Calculated properties

crystal  space group  method  shortest Hf–X distance (X any atom) [angstrom]
HfCl3 (hafnium trichloride)  C2/m  rev-vdW-DF2  2.457